RPBE//r²SCAN+rVV10 run on Cl-terminated Si(100)-(2×1), one Cl per dimer atom, etch step (*Si)2(*SiCl)Si• + HBr(g) → (*Si)2(*SiCl)SiBr + H(g) (the dangling bond taking Br from HBr), 1.18 nm² supercell (remark: not checked against measurements) finished: adsorption energy of the unreacted molecule (negative = exothermic) = 0.06 eV, energy of reaction between the separated reactants and the separated products = 0.72 eV, ΔE_rxn (separated reactants → adsorbed products, before desorption) = 0.79 eV, ΔE_des of the gaseous product = -0.07 eV
ωB97M-V//r²SCAN+rVV10 run on amorphous SiO2 slab with an areal density of 4.1 OH per nm², etch step (*O)3Si(OH) + COF2(g) → (*O)3SiF + COF(OH)(g) (COF2 replacing OH), one Si at the site coordinated before the step to O at 1.59, 1.61, 1.64 and 1.65 Å, 1.45 nm² simulation cell (remark: not checked against measurements; one patch of a glass that a learned potential made; one site of one small amorphous model; the surface is metastable, as it has a lower form) finished: adsorption energy of the unreacted molecule (negative = exothermic) = -0.47 eV, energy of reaction between the separated reactants and the separated products = -0.71 eV, ΔE_rxn (separated reactants → adsorbed products, before desorption) = -1.08 eV, ΔE_des of the gaseous product = 0.37 eV
rev-vdW-DF2//r²SCAN+rVV10 run on Si0.5Ge0.5(100)-(2×1), with one H on each dimer atom, etch step (*Ge)2(*SiH)GeH + H2O(g) → (*Ge)(*SiH)GeH(OH) + *GeH (H2O breaking the Ge-Ge back bond), 1.22 nm² cell (remark: not checked against measurements; one random arrangement of the alloy) finished: adsorption energy of the unreacted molecule (negative = exothermic) = -0.21 eV, reaction energy with the separated reactants as the zero of energy = 0.70 eV